DFT results

MACE-MPA-0 (machine-learned potential) run on BaSrBi2O2Te3 (space group Cm) finished: cell volume per atom = 30.5 Å³/atom
r2SCAN meta-GGA run on tetragonal TiPd5Sb (space group P4/mmm, tetragonal) finished: calculated bandgap = 0.00 eV
HSE06+BSE run on ScGaAl2N4 (space group P-42m), -4.5% uniaxial strain along [001], other dimensions held finished: BSE refractive index at 589 nm = 2.429
r2SCAN meta-GGA run on AuPdSn (space group F-43m) finished: density of states within about 0.2 eV of the Fermi energy = 0.459 states/eV per atom, mean magnitude of the group velocity on the Fermi surface = 9.641 10⁵ m/s